LDA run on Pb3ZnSTe3 [No. 160] finished: effective mass of electrons = 0.46 mₑ
r²SCAN run on PbCd2ZnSe4 [No. 8] finished: effective mass of electrons = 0.20 mₑ
PBEsol+D3(BJ) run on Na2SrSe2 [P-3m1], +2% biaxial strain in the (11-20) plane, other dimensions held finished: effective mass of electrons = 0.21 mₑ
r2SCAN+D3(BJ) run on PoSbBr [P3m1] finished: effective mass of electrons = 0.11 mₑ
PBEsol run on BaLa2MgS5 [No. 140], uniaxially strained by +2% along [110] finished: effective mass of electrons = 0.47 mₑ
LDA run on CaIn2BaCl6 [No. 146] finished: effective mass of electrons = 0.85 mₑ
r²SCAN run on Al5As4Sb [No. 82] (remark: doubtful) finished: effective mass of electrons = 0.32 mₑ
vdW-DF-C09 run on LaScH2I4 [No. 12] finished: effective mass of electrons = 1.60 mₑ
SOGGA run on GdLa2O4Cl [No. 123] finished: effective mass of electrons = 0.59 mₑ
BLYP run on MnTiF6 (manganese fluorotitanate) [No. 2] (remark: doubtful) finished: effective mass of electrons = 2.87 mₑ
rev-vdW-DF2 run on SnSSe [Pm] (remark: doubtful) finished: effective mass of electrons = 0.56 mₑ
PBEsol run on PbCd4Se5 [Imm2], -3% uniaxial strain along [001] finished: effective mass of electrons = 0.57 mₑ
GFN1-xTB (tight binding) run on WSe2 (tungsten(IV) selenide) [No. 187], +1.5% (0001) biaxial strain (remark: doubtful: it relaxed to a cell whose proportions differ from the given one's by over 8%) finished: effective mass of electrons = 0.71 mₑ
AM05+U run on Sr2ZrTiO6 [No. 123], in the unit cell of Ca2ZrTiO6 (remark: doubtful) finished: effective mass of electrons = 0.70 mₑ
r2SCAN+D3(BJ) run on Cd5PbS3Se3 [No. 156] finished: effective mass of electrons = 0.25 mₑ
r²SCAN run on C3H6N8 [No. 2], pressure: 1.5 GPa (remark: doubtful) finished: effective mass of electrons = 4.16 mₑ